DFT results

formula; system; theory; remark; electric quadrupole coupling constant C_Q of the O-17 nucleus [MHz]; EFG tensor asymmetry
InGaZnO4 quenched into the amorphous state at 270 K ps⁻¹; O atom (bonded to 2 In and 2 Zn at 2.05 to 2.13 Å), undefected host, quenched structure no. 5; r2SCAN meta-GGA; "such values missed their lab check; a learned potential made the glass"; 2.66; 0.63